Compound  Case  Theory  Remark  W 4f7/2 core-level binding energy relative to EF (calibrated against one experimental peak) [eV]  W 4f7/2 chemical shift referenced to the substrate's own W 4f7/2 line [eV]
clean (110) surface of tungsten  surface W atom (bonded to 10 W, and to C of the adsorbate; level with the adsorbate-free surface's top heavy atom; one of 2 alike) beside reacted GaMe3 (split into CH3Ga (on W) and 2 × CH3 (on W)), adsorption density 0.88 nm⁻²  RPBE ΔSCF on r2SCAN+rVV10 geometries  its lab check passed, but had no case like this; other products may be lower  31.21  -0.18